compound, symmetry, method, bulk modulus [GPa]
Ag2HgSiTe4, I-42m, r²SCAN, 44
ordered ZrBr₂.₅Cl₀.₅, Amm2, rVV10, 14
Sr2CdSe2F2, P-4m2, PET-MAD-S 1.6 (machine-learned potential), 54
Cd₂SrTeO₆, R-3, HSE, 121
Pt₈Mo, I4/mmm, EAM (force field), 261
AlFeRh₂, P4/mmm, GGA-PBEsol, 217
MgGeN2, I-42d, SG4, 158
InY₂Ge, Amm2, GGA-PBEsol, 75